Simulation summary

When perovskite BaZrO3 with 1 Ba replaced by Na and 1 O by F in a supercell of 8 formula units (energetically lowest arrangement found, zero-stress geometry, Amm2, pseudocubic a ≤ b ≤ c (a shortest, c longest)) is calculated with PBEsol on r²SCAN+rVV10 geometries (remark: not checked against measurements), the average Born effective charge of F along the a axis is -1.26 e, the average Born dynamical charge of F along b is -1.26 e and the mean Z*_cc(F) is -2.57 e.